NaHSe (space group No. 11)
functional: HSE06+BSE
refractive index at 589 nm with excitons: 2.291